Simulation summary

- gaseous InCl3(NH3), name: amminetrichloroindium: binary-encounter-Bethe (BEB) theory on Hartree-Fock orbitals with an ωB97M-V threshold (remark: not checked against measurements) peak total electron-impact ionization cross section 15.9 Å², electron energy at the peak of the ionization cross section 74 eV
- gaseous HMe-amd, name: N,N'-dimethylacetamidine: binary-encounter-Bethe (BEB) theory on Hartree-Fock orbitals with an ωB97M-V threshold peak total electron-impact ionization cross section 14.5 Å²
- gaseous TiF(NH3), name: amminefluorotitanium: binary-encounter-Bethe (BEB) theory on Hartree-Fock orbitals with an ωB97M-V threshold (remark: not checked against measurements; Hartree-Fock's electronic state may differ from DFT's; a ground state's spin is unsure) peak total electron-impact ionization cross section 8.17 Å², electron energy at the peak of the ionization cross section 78 eV
- gaseous BCl3(NCMe), name: (acetonitrile)trichloroboron: binary-encounter-Bethe (BEB) theory on Hartree-Fock orbitals with an ωB97M-V threshold (remark: not checked against measurements) peak total electron-impact ionization cross section 17.1 Å², electron energy at the peak of the ionization cross section 72 eV
- gaseous NbI, name: niobium monoiodide: binary-encounter-Bethe (BEB) theory on Hartree-Fock orbitals with an ωB97M-V threshold (remark: not checked against measurements; Hartree-Fock's electronic state may differ from DFT's) peak total electron-impact ionization cross section 11.9 Å², electron energy at the peak of the ionization cross section 52 eV
- gaseous TiF3(NH2), name: amidotrifluorotitanium: binary-encounter-Bethe (BEB) theory on Hartree-Fock orbitals with an ωB97M-V threshold (remark: not checked against measurements; Hartree-Fock's electronic state may differ from DFT's) peak total electron-impact ionization cross section 7.81 Å², electron energy at the peak of the ionization cross section 110 eV
- gaseous SiCl3I, name: trichloroiodosilane: binary-encounter-Bethe (BEB) theory on Hartree-Fock orbitals with an ωB97M-V threshold (remark: not checked against measurements) peak total electron-impact ionization cross section 16.3 Å², electron energy at the peak of the ionization cross section 66 eV
- gaseous Nb(SH)2, name: bis(sulfanyl)niobium: binary-encounter-Bethe (BEB) theory on Hartree-Fock orbitals with an ωB97M-V threshold (remark: not checked against measurements; Hartree-Fock's electronic state may differ from DFT's) peak total electron-impact ionization cross section 13.3 Å², electron energy at the peak of the ionization cross section 61 eV